r2SCAN+rVV10 run on alpha-cristobalite SiO2 (101) surface carrying 4.9 × 10¹⁴ single silanols/cm², band of the O-H stretch of hydrogen-bonded OH bonded to Hf and Si (one mode per cell) at the reacting site after the step O-SiMe3* + HfCl4 → O-HfCl3* + SiMe3Cl (earlier: SiMe3(NMe2) binds at O-H and loses NMe2 as HNMe2), 1.6 nm² cell (remark: such values missed their lab check in r2SCAN+rVV10; the product may have lower forms) finished: harmonic frequency ω = 3536 1/cm, harmonic wavenumber ν̃ of the deuterated analogue (D instead of H) = 2576 1/cm
r2SCAN+rVV10 run on β-Si3N4(0001) with 6.0 NH2/nm² and 6.0 NH/nm², band of the symmetric C-H stretch of CH3 bonded to N (3 modes per cell) at the reacting site before the step N-Hf(NH2)(NMe2)2* + NH3 → N-Hf(NH2)2(NMe2)* + HNMe2 (earlier: Hf(NMe2)4 binds at N-H and loses NMe2 as HNMe2, then NH3 replaces the grafted group's NMe2 with NH2, releasing HNMe2), 1.5 nm² cell (remark: such values missed their lab check in r2SCAN+rVV10) finished: harmonic vibrational frequency (intensity-weighted average) = 2903 1/cm, fundamental frequency in the Morse oscillator model = 2768 1/cm, harmonic wavenumber ν̃ of the deuterated analogue (D instead of H) = 2088 1/cm
r2SCAN+rVV10 run on (001) face of silicon (2×1 structure, rest of the surface covered with H), band of the antisymmetric deformation of GeH3 bonded to Sn (mixed with the antisymmetric deformation of GeH3 bonded to Si; 2 modes per cell) at the reacting site after the step Ge2H6(g) → GeH3* + GeH3* (at the two atoms of one dimer (bare Si and bare Sn)), 2.4 nm² cell (remark: the product may have lower forms) finished: harmonic vibrational frequency (intensity-weighted average) = 877 1/cm, harmonic wavenumber ν̃ of the deuterated analogue (D instead of H) = 624 1/cm
DFT (PBEsol) run on hydroxylated α-Al2O3(0001) surface with 15.3 bridging OH groups per nm², band of the O-H stretch of OH bonded to two Al (2 modes per cell) at the reacting site after the step O-H* + O-SiMe2(NMe2)* → (O)2SiMe2* + HNMe2 (earlier: SiMe2(NMe2)2 binds at O-H and loses NMe2 as HNMe2), 1.4 nm² cell (remark: such values missed their lab check in r2SCAN+rVV10; the product may have lower forms) finished: harmonic vibrational frequency (intensity-weighted average) = 3757 1/cm
r2SCAN meta-GGA run on monoclinic hafnia (P21/c), defect pair of a silicon substitutional on hafnium and a niobium substitutional on hafnium, charge 0, C1 symmetry, local vibrational mode: the highest of 2, mainly a stretch of O-Si (remark: its lab check passed, but had no case like this) finished: harmonic frequency ω = 945 1/cm, wavenumber ν̃ in the harmonic approximation (Si-30 replacing Si-28 on the defect's Si site) = 939 1/cm, ω_harm (¹⁶O→¹⁸O, one O at 1.64 Å from defect Si) = 906 1/cm